First-principles data

r2SCAN predicts that Be2Cu3Th3Si [P-62m] has a largest atomic moment of 0.11 μB, a magnetisation of 0.08 T and a size of the spin polarisation at Fermi level of 10 %. HSE06 predicts that NiSeO4 [Cmcm] has a calculated band gap of 4.37 eV. r2SCAN+U predicts that MoSi2O7 [Cm] has a bulk modulus of 22 GPa. r2SCAN gives the (011) surface of Ca3WO6 [P21/c] a surface energy of 1.23 J/m². r2SCAN gives a Zn3Be14Cu6Sc6(01-12) slab [R-3m] a surface energy of 1.87 J/m². r2SCAN gives Al6Tc [Cmcm] a net magnetic moment of 0.00 μB per atom. r2SCAN+rVV10 gives CsY3Zr5N9 [P3m1] a net magnetic moment of 0.00 μB per atom. r2SCAN+rVV10 predicts that In5Se [C2/m] has a shear modulus of 14 GPa and a Young's modulus of 37 GPa.